compound	space group	method	thermoelectric power factor (PF) anisotropy ratio, best/worst axis, with electron doping optimised for the best axis (AMSET, T = 600 K)	maximum n-type power factor along the best axis at 600 K (AMSET) [μW/(cm K²)]	electrical conductivity at an electron concentration of 10¹⁹ cm⁻³ and 600 K (AMSET) [S/cm]	AMSET-calculated mobility at 600 K for an electron concentration of 10¹⁹ cm⁻³ [cm² V⁻¹ s⁻¹]
rhombohedral BiSb3Te6	R3m, #160	AMSET without the carriers' screening of phonons (r²SCAN's bands fitted to HSE06's, with spin-orbit coupling)	8.7	29.5	351	105